{"formula": "Ac2ZnGeO6", "sg": "#225", "xc": "HSE06", "calculated band gap [eV]": 4.6}
{"formula": "caesium platinide", "sg": "#194", "xc": "PBE", "calculated band gap [eV]": 1.7}